Calculated properties

With LAK on r2SCAN geometries, we obtain for an O atom (bonded to 1 In and 2 Ga at 1.81 to 2.13 Å) in amorphous InGaZnO4 quenched at 270 K/ps (quenched sample no. 1, free of defects) (remark: such values missed their lab check; a learned potential made the glass) a ¹⁷O quadrupolar coupling constant C_Q of 5.35 MHz. Calculations on an O atom (bonded to 2 In, 1 Ga and 1 Zn at 1.85 to 2.38 Å) in amorphous In-Ga-Zn oxide (In:Ga:Zn = 1:1:2) (defect-free, quenched sample 5) with LAK on r2SCAN geometries (remark: such values missed their lab check; a learned potential made the glass) yield a ¹⁷O quadrupolar coupling constant C_Q of 3.30 MHz.